At the SevenNet-0 (machine-learned potential) level, ScAgZnAl (F-43m) (remark: without LO-TO splitting) shows a highest zone-center phonon frequency of 194 cm-1. According to PBEsol, a Si_C^{0} center in Ge5Si2C (Cm, #8) (32-atom cell, from the pure elements) (remark: doubtful: it relaxed to a cell whose proportions differ from the given one's by over 8%) has a formation energy of -1.97 eV. At the PBEsol level, Cd substituting for Bi in MnBi2S4 (I41/amd) (1 in 8) (remark: doubtful) shows a net spin moment of the cell of 0.069 μB and a largest spin moment on one atom of 3.862 μB. At the LDA level, Cu2LaP2 (P-3m1, #164) (remark: doubtful: it includes the strain energy of another functional's geometry) shows a formation energy of -0.70 eV/atom. At the PBEsol level, the (0 1 0) surface of AgLaBaS3 (P21/m, #11) (4.2 Å film) shows a calculated smallest direct gap of 2.286 eV. At the PBEsol level, a Ta_Zr center in Ru7Zr4Si6 (Im-3m, #229) (1 in 8) shows a substitution energy of 1.15 eV. At the r2SCAN+rVV10 level, PtRh3 (P4/mmm, #123) (remark: doubtful: it includes the strain energy of another functional's geometry) shows a formation energy of -0.02 eV/atom. At the MS0 level, CoMn2Fe6 (R-3, #148) shows a density of states within about 0.4 eV of the Fermi level of 0.649 states/eV per atom, a spin polarisation near the Fermi level of 16.73 % and a largest spin moment on one atom of 2.276 μB. According to r2SCAN+D3(BJ), In4Se3S (Pm) has a formation energy of -0.69 eV/atom. At the PBEsol level, a neutral Sn vacancy (next to 1 Ge and 3 Sn) in Sn3Ge2Si2 (P1) (28-atom cell) shows a mean outward shift of the defect site's first shell of neighbours of -0.620 Å and a largest shift of a host atom of 0.784 Å. According to r2SCAN+D3(BJ), a sheet of Te2As2S (P-1, #2) (1 layer) has a mean distance to the nearest neighbour of 2.427 Å, a height between the outermost atoms of 5.747 Å, a lattice constant a of 5.892 Å and a lattice constant b of 6.738 Å. At the GAM level, the (0 1 0) surface of strontium iron niobate (P21/c, #14) (11.1 Å film) (remark: not the ground state) shows a largest spin moment on one atom of 3.984 μB. At the PET-OMat-S (machine-learned potential) level, Al3InAs4 (Pmm2, #25) shows an elastic Debye temperature of 331.7 K. At the r2SCAN+rVV10 level, MgSnFeF6 (C2) (remark: doubtful: it includes the strain energy of another functional's geometry) shows a formation energy of -2.82 eV/atom. At the PBEsol level, the (11-20) surface of CuGdGe (P63/mmc, #194) (8.4 Å film) shows a density of states within about 0.2 eV of the Fermi level of 0.419 states/eV per atom, a spin polarisation near the Fermi level of 20.37 % and a largest spin moment on one atom of 6.984 μB. At the PBEsol level, the (0001) surface of cesium nonachlorodibismuthate (P321, #150) (9.4 Å film) shows an electron affinity of 3.23 eV. At the PBEsol level, PdPt4La (P6/mmm, #191) shows a volume of 18.2 Å³/atom. According to HSE06, a Ru_Ti^{0} center (8-fold site) in Ru2TaTi3 (P4/mmm, #123) (24-atom cell, from the pure elements) (remark: doubtful: it includes the strain energy of another functional's geometry) has a formation energy of 3.29 eV. At the AM05 level, the (11-20) surface of ZnLaAsN (R3m, #160) (7.9 Å film) shows a work function of 3.70 eV. According to PBEsol, WMoZrO8 (Cm, #8) (remark: doubtful) has an extinction coefficient at 193 nm of 1.305. At the r2SCAN level, the (0001) surface of Ir3Mo (P63/mmc, #194) (4.4 Å film) shows a mean distance to the nearest neighbour of 2.563 Å, a distance between the film's outermost nuclei of 2.066 Å and a shortest distance between two atoms of 2.563 Å. At the MACE-MPA-0 (machine-learned potential) level, Cr2Co (I4/mmm) shows a formation energy of 0.11 eV/atom. According to MS1, Ce2Br5 (P21/m, #11) (remark: doubtful: it includes the strain energy of another functional's geometry) has a formation energy of -1.99 eV/atom. According to PBEsol, a Hf_Bi center in BiAgSrSe3 (P21/m, #11) (1 in 4) has a calculated widest gap near the Fermi level of 1.137 eV and a calculated gap between filled and empty levels of 0.000 eV. According to r2SCAN, the (110) surface of TaPd (P4/mmm) (5.9 Å film) has a mean distance to the nearest neighbour of 2.736 Å, a distance between the film's outermost nuclei of 3.825 Å and a shortest distance between two atoms of 2.720 Å. At the PET-OMAD-S (machine-learned potential) level, Al2SiTe (I-42d, #122) shows a lowest optical phonon at the zone centre (negative if imaginary) of 69.18 cm⁻¹. According to N12-SX, a (11-20) film of TlScGeCl6 (about 10 Å thick (on the ordered crystal's own axes)) has an ionization energy of 7.10 eV. At the HSE06 level, the (100) surface of NiSb2O6 (P42/mnm) (9.3 Å film) shows an ionization energy of 8.69 eV. According to HISS, a (100) film of Al2Mo2Ti (about 10 Å thick (on the ordered crystal's own axes), with Ge for the outermost Al) has a calculated band gap of 0.00 eV. According to r2SCAN, an Al_Zn center in ZnGd2O4 (C2/m, #12) (1 in 4) has a substitution energy of -2.48 eV. At the HSE06 level, a (110) film of AgPdSr2 (about 13 Å thick, with Au for the outermost Ag) shows a work function of 2.51 eV. At the r2SCAN+SOC level, the (100) surface of ZrTaSi (P4/nmm) (7.6 Å film) shows a density of states within about 0.2 eV of the Fermi level of 0.898 states/eV per atom.